First-principles data

* clean Cu(111), ordered monolayer of the phosphonic acid C6H7O3P (R-PO(OH)2 → RPO3* + H2, R = phenyl), molecular coverage 5.21 nm⁻², 2 per periodic cell: optB88-vdW on rev-vdW-DF2 geometries (remark: not checked against measurements; noisy by about 0.05 eV) substrate work function before coating 5.08 eV